First-principles data

Within r2SCAN with semicore states, an O atom (bonded to 1 In and 2 Ga at 1.83 to 2.23 Å) in InGaZnO4 (amorphous, quench rate = 3 K/ps) (pristine structure from quench run 2) (remark: such values missed their lab check; a learned potential made the glass) is found to have a C_Q(¹⁷O) of 4.32 MHz.
An O atom (bonded to 3 In and 1 Ga at 1.82 to 2.48 Å) in amorphous In-Ga oxide (In:Ga = 3:1) (defect-free, quenched sample 4) was studied in r2SCAN (remark: such values missed their lab check; a learned potential made the glass), where its C_Q(¹⁷O) equals -3.43 MHz and its quadrupole asymmetry parameter η equals 0.81.
An O atom (bonded to 1 In and 2 Ga; 3.69 Å from the defect) at an O vacancy holding two H (charge +2; as one H on metal and a hydroxyl; the missing O was bonded to 1 In, 1 Ga and 2 Zn; nearest metals Zn at 1.7 Å, Ga at 2.0 Å, Zn at 2.1 Å, In at 3.0 Å and Ga at 3.4 Å) in non-crystalline In–Ga–Zn oxide with [In]:[Ga]:[Zn] = 3:1:2 was studied in HSE06 on r2SCAN geometries (remark: such values missed their lab check; a learned potential made the glass; includes a lasting rearrangement of the glass), where its C_Q(¹⁷O) equals 5.34 MHz.
Within HSE06 on r2SCAN geometries, an O atom (bonded to 2 In and 1 Ga; to 3 In and 1 Ga without the defect; 3.72 Å from the defect) at interstitial H (charge -1; as a hydroxyl; nearest metals Ga at 2.4 Å, In at 2.6 Å, In at 2.7 Å, In at 2.8 Å and In at 3.2 Å) in non-crystalline In–Ga–Zn oxide with [In]:[Ga]:[Zn] = 4:1:1 (remark: such values missed their lab check; a learned potential made the glass; metals trap two of the electrons, and in HSE06 such forms are almost never as stable as charge +1; includes a lasting rearrangement of the glass) is found to have a C_Q(¹⁷O) of 5.07 MHz.
Within HSE06 on r2SCAN geometries, an O atom (bonded to 3 Ga; to 3 Ga and 1 Zn without the defect; 3.92 Å from the defect) at interstitial H (charge -1; as a hydroxyl; nearest metals Ga at 2.4 Å, Ga at 2.5 Å, In at 2.6 Å, Ga at 2.7 Å and In at 2.9 Å) in amorphous In-Ga-Zn oxide (In:Ga:Zn = 1:4:1) (remark: such values missed their lab check; a learned potential made the glass; metals trap two of the electrons, and in HSE06 such forms are almost never as stable as charge +1; includes a lasting rearrangement of the glass) is found to have a C_Q(¹⁷O) of 4.35 MHz.
Within r2SCAN, an O atom (bonded to 2 In and 1 Ga; 3.55 Å from the defect) at interstitial H (charge -1; as H on metal; nearest metals In at 1.8 Å, In at 2.2 Å, Ga at 2.9 Å, In at 3.0 Å and Zn at 3.7 Å) in non-crystalline In–Ga–Zn oxide with [In]:[Ga]:[Zn] = 3:1:1 (remark: such values missed their lab check; a learned potential made the glass; usually not the lowest form at this charge; includes a lasting rearrangement of the glass) is found to have a C_Q(¹⁷O) of 4.50 MHz and a quadrupole asymmetry parameter η of 0.67.
An O atom (bonded to 3 In and 1 Ga; to 2 In and 1 Ga without the defect; 3.30 Å from the defect) at interstitial H (charge -1; as H on metal; nearest metals In at 1.8 Å, In at 2.0 Å, Ga at 2.8 Å, In at 3.1 Å and Zn at 3.2 Å) in non-crystalline In–Ga–Zn oxide with [In]:[Ga]:[Zn] = 2:2:1 was studied in HSE06 on r2SCAN geometries (remark: such values missed their lab check; a learned potential made the glass; usually not the lowest form at this charge), where its C_Q(¹⁷O) equals -4.07 MHz.
An O atom (bonded to 1 In, 1 Ga and 2 Zn; 3.03 Å from the defect) at interstitial H (charge -1; as H on metal; nearest metals Ga at 1.6 Å, Zn at 2.0 Å, In at 2.7 Å, Zn at 3.0 Å and Zn at 3.3 Å) in non-crystalline In–Ga–Zn oxide with [In]:[Ga]:[Zn] = 4:2:3 was studied in LAK on r2SCAN geometries (remark: such values missed their lab check; a learned potential made the glass; usually not the lowest form at this charge), where its C_Q(¹⁷O) equals -2.00 MHz.
An O atom (bonded to 4 In; 3.35 Å from the defect) at interstitial H (charge +1; as a hydroxyl; nearest metals In at 2.6 Å, In at 2.8 Å, In at 2.9 Å, In at 3.2 Å and In at 3.3 Å) in amorphous In2O3 was studied in LAK on r2SCAN geometries (remark: such values missed their lab check; a learned potential made the glass), where its C_Q(¹⁷O) equals 1.67 MHz.
Within HSE06 on r2SCAN geometries, an O atom (bonded to 1 Ga and 3 Zn; 3.08 Å from the defect) at an O vacancy holding one H (charge +1; as H on metal; the missing O was bonded to 1 Ga and 2 Zn; nearest metals Ga at 1.7 Å, Zn at 1.9 Å, Zn at 2.9 Å, Ga at 3.4 Å and Zn at 3.4 Å) in non-crystalline In–Ga–Zn oxide with [In]:[Ga]:[Zn] = 1:1:4 (remark: such values missed their lab check; a learned potential made the glass) is found to have a C_Q(¹⁷O) of -3.14 MHz.
Within r2SCAN, an O atom (bonded to 1 In and 2 Ga; 3.73 Å from the defect) at interstitial H (charge -1; as H on metal; nearest metals In at 1.8 Å, In at 2.6 Å, In at 3.2 Å, In at 3.4 Å and Ga at 3.4 Å) in amorphous In-Ga-Zn oxide (In:Ga:Zn = 1:2:1) (remark: such values missed their lab check; a learned potential made the glass; usually not the lowest form at this charge) is found to have a C_Q(¹⁷O) of 5.91 MHz and a quadrupole asymmetry parameter η of 0.07.
Within r2SCAN, an O atom (bonded to 2 Ga and 2 Zn; 2.82 Å from the defect) at an O vacancy (charge +2; the missing O was bonded to 1 In and 2 Ga; nearest metals In at 2.0 Å, Ga at 2.6 Å, Ga at 2.7 Å, Zn at 3.1 Å and Zn at 3.3 Å) in amorphous In-Ga-Zn oxide (In:Ga:Zn = 2:1:1) (remark: such values missed their lab check; a learned potential made the glass; the sign means little, as η is near 1) is found to have a C_Q(¹⁷O) of 3.15 MHz and a quadrupole asymmetry parameter η of 0.93.
Within r2SCAN, an O atom (bonded to 3 In and 1 Zn; 3.88 Å from the defect) at interstitial H (charge -1; as H on metal; nearest metals In at 1.8 Å, Zn at 2.2 Å, Zn at 2.9 Å, Zn at 2.9 Å and Ga at 3.1 Å) in non-crystalline In–Ga–Zn oxide with [In]:[Ga]:[Zn] = 1:3:2 (remark: such values missed their lab check; a learned potential made the glass; usually not the lowest form at this charge; includes a lasting rearrangement of the glass) is found to have a C_Q(¹⁷O) of -2.28 MHz and a quadrupole asymmetry parameter η of 0.51.
An O atom (bonded to 2 In and 2 Ga; 2.55 Å from the defect) at an O vacancy holding one H (charge +1; as H on metal; the missing O was bonded to 1 In and 3 Ga; nearest metals Ga at 2.0 Å, In at 2.3 Å, Ga at 2.4 Å, Ga at 2.9 Å and In at 3.6 Å) in amorphous In-Ga mixed oxide with a molar In-to-Ga ratio of 1:5 was studied in r2SCAN (remark: such values missed their lab check; a learned potential made the glass), where its C_Q(¹⁷O) equals -3.49 MHz and its quadrupole asymmetry parameter η equals 0.48.
An O atom (bonded to 1 In, 1 Ga and 1 Zn; 3.30 Å from the defect) at an O vacancy holding one H (charge -1; as H on metal; the missing O was bonded to 1 In and 2 Zn; nearest metals Zn at 1.9 Å, Zn at 2.2 Å, In at 2.4 Å, In at 2.8 Å and Zn at 3.1 Å) in non-crystalline In–Ga–Zn oxide with [In]:[Ga]:[Zn] = 2:1:3 was studied in r2SCAN (remark: such values missed their lab check; a learned potential made the glass; it may ionize in a larger cell; metals trap two of the electrons, and in HSE06 such forms are almost never as stable as charge +1; the sign means little, as η is near 1), where its C_Q(¹⁷O) equals 4.52 MHz and its quadrupole asymmetry parameter η equals 0.92.
Within r2SCAN, an O atom (bonded to 3 In at 2.06 to 2.13 Å) in non-crystalline In–Ga–Zn oxide with [In]:[Ga]:[Zn] = 1:1:2 (pristine structure from quench run 1) (remark: such values missed their lab check; a learned potential made the glass) is found to have a C_Q(¹⁷O) of 4.24 MHz and a quadrupole asymmetry parameter η of 0.56.